* chalcopyrite copper gallium sulfide (I$\bar{4}$2d, tetragonal): r²SCAN lattice contribution to the thermal conductivity at room temperature, maximized over direction (Boltzmann equation, r2SCAN functional) 12.04 W m⁻¹ K⁻¹, lattice thermal conductivity enhancement on isotopic purification at room temperature (r2SCAN) 0.6 %
* B$_2$Cs$_2$KO$_6$Sc (P2$_1$, monoclinic), temperature: 300: r²SCAN lattice contribution to the thermal conductivity at room temperature, maximized over direction (Boltzmann equation, r2SCAN functional) 0.80 W m⁻¹ K⁻¹, average LTC at room temperature excluding isotope scattering, from r2SCAN Boltzmann transport calculations 0.74 W m⁻¹ K⁻¹, four-phonon scattering fraction for heat-carrying modes at room temperature from the Boltzmann transport equation with r2SCAN 20.9 %, Λ$_{50}$ at room temperature (phonon BTE, r2SCAN) 16.2 nm, BTE-calculated LTC along the a axis at room temperature using r2SCAN 0.79 W m⁻¹ K⁻¹, κ$_{ph}$(300 K) parallel to b from the Peierls–Boltzmann equation at the r²SCAN level 0.79 W m⁻¹ K⁻¹
* carbon dioxide-V, temperature: 300: r²SCAN lattice contribution to the thermal conductivity at room temperature, maximized over direction (Boltzmann equation, r2SCAN functional) 132.69 W m⁻¹ K⁻¹, average LTC at room temperature excluding isotope scattering, from r2SCAN Boltzmann transport calculations 128.41 W m⁻¹ K⁻¹, four-phonon scattering fraction for heat-carrying modes at room temperature from the Boltzmann transport equation with r2SCAN 1.7 %, Λ$_{50}$ at room temperature (phonon BTE, r2SCAN) 109.3 nm, BTE-calculated LTC along the a axis at room temperature using r2SCAN 125.26 W m⁻¹ K⁻¹, κ$_{ph}$(300 K) parallel to b from the Peierls–Boltzmann equation at the r²SCAN level 125.26 W m⁻¹ K⁻¹
* Cu$_6$Hf$_2$In$_3$LiO$_{12}$ (P$\bar{3}$1m, trigonal), temperature: 300, grain: 50: r²SCAN lattice contribution to the thermal conductivity at room temperature, maximized over direction (Boltzmann equation, r2SCAN functional) 2.23 W m⁻¹ K⁻¹, average LTC at room temperature excluding isotope scattering, from r2SCAN Boltzmann transport calculations 2.23 W m⁻¹ K⁻¹, four-phonon scattering fraction for heat-carrying modes at room temperature from the Boltzmann transport equation with r2SCAN 25.6 %, Λ$_{50}$ at room temperature (phonon BTE, r2SCAN) 10.0 nm, BTE-calculated LTC along the a axis at room temperature using r2SCAN 2.23 W m⁻¹ K⁻¹, κ$_{ph}$(300 K) parallel to b from the Peierls–Boltzmann equation at the r²SCAN level 2.23 W m⁻¹ K⁻¹
* orthorhombic gadolinium aluminate, temperature: 300: r²SCAN (remark: without scattering by spins) lattice contribution to the thermal conductivity at room temperature, maximized over direction (Boltzmann equation, r2SCAN functional) 11.11 W m⁻¹ K⁻¹, average LTC at room temperature excluding isotope scattering, from r2SCAN Boltzmann transport calculations 10.24 W m⁻¹ K⁻¹, BTE-calculated LTC along the a axis at room temperature using r2SCAN 11.11 W m⁻¹ K⁻¹, κ$_{ph}$(300 K) parallel to b from the Peierls–Boltzmann equation at the r²SCAN level 8.94 W m⁻¹ K⁻¹, lattice thermal conductivity along [001] at room temperature obtained by solving the BTE with r2SCAN force constants 10.37 W m⁻¹ K⁻¹
* LaO$_6$SbSi (P$\bar{3}$1c, trigonal): r²SCAN lattice contribution to the thermal conductivity at room temperature, maximized over direction (Boltzmann equation, r2SCAN functional) 8.97 W m⁻¹ K⁻¹, r2SCAN-calculated κ$_{ph}$/CLTE at room temperature 2.16 MW/m
* copper metavanadate (P2$_1$/c, monoclinic), temperature: 300: r²SCAN (remark: without scattering by spins) lattice contribution to the thermal conductivity at room temperature, maximized over direction (Boltzmann equation, r2SCAN functional) 4.84 W m⁻¹ K⁻¹, average LTC at room temperature excluding isotope scattering, from r2SCAN Boltzmann transport calculations 3.48 W m⁻¹ K⁻¹, BTE-calculated LTC along the a axis at room temperature using r2SCAN 4.70 W m⁻¹ K⁻¹, κ$_{ph}$(300 K) parallel to b from the Peierls–Boltzmann equation at the r²SCAN level 2.83 W m⁻¹ K⁻¹, lattice thermal conductivity along [001] at room temperature obtained by solving the BTE with r2SCAN force constants 2.88 W m⁻¹ K⁻¹
* ZnBe3Se4 (P-43m): r²SCAN lattice contribution to the thermal conductivity at room temperature, maximized over direction (Boltzmann equation, r2SCAN functional) 28.71 W m⁻¹ K⁻¹